First-principles data

formula; case; theory; remark; result
ALD surface step RuOF4* + Si* → RuOF3* + SiF* on Ru(0001) with 11.8 nm⁻² of preadsorbed Si; periodic surface cell of 1.02 square nanometres; RPBE//rev-vdW-DF2; "the layer has a lower arrangement that the search missed; the barrier may be too high, as the path starts above the reactants' lowest state; the surface itself rearranges; the layer rearranges into a higher form than its reference, and a lower one may exist; only an estimate, as no saddle converged"; energy of the transition state less that on the clean surface, both relative to the gas -1.05 eV
amorphous indium-gallium oxide (3:1 In:Ga); "O atom (bonded to 4 In; 4.00 Å from the defect) at an O vacancy (charge +2; the missing O was bonded to 3 In and 1 Ga; nearest metals In at 1.9 Å, In at 2.2 Å, Ga at 2.4 Å, In at 2.6 Å and In at 3.3 Å)"; r2SCAN; "not checked against measurements; a learned potential made the glass; without the cell's charged background, about 0.2 eV higher per unit of positive charge; with the core hole its sign may differ"; "initial-state O 1s binding-energy shift (relative to its element's mean in the defect-free film) 0.21 eV; initial-state O 1s binding-energy shift (relative to the same atom without the defect) 0.51 eV"